First-principles data

crystal & symmetry & system & functional & phonon frequency below which 50% of the heat is carried [cm⁻¹] & phonon frequency below which 90% of the heat is carried [cm⁻¹] \\
\hline
Zr2RuPdSb2 & I-42d & at 300 K & DFT-r2SCAN & 70 & 139 \\
orthorhombic ZrSiTe4 & Cmc21, orthorhombic & 300 K & r²SCAN+rVV10 & 38 & 75 \\
tetragonal PdFeZr2Sb2 & I-42d, tetragonal & 600 K & DFT-r2SCAN & 68 & 147 \\
hexagonal SnCuLa3Se7 & P63, hexagonal & 300 K & r²SCAN+rVV10 & 29 & 72 \\
tetragonal InAgGeSe4 & I-4, tetragonal & 300 K & r²SCAN+rVV10 & 22 & 54 \\
monoclinic VMgSi2O6 & C2/c, monoclinic & 300 K & r²SCAN+U & 86 & 268 \\
WC-type MoN & P-6m2 & at 600 K & DFT-r2SCAN & 145 & 245 \\
MnNbO4 & C2/m & at 300 K & r²SCAN+U & 68 & 273 \\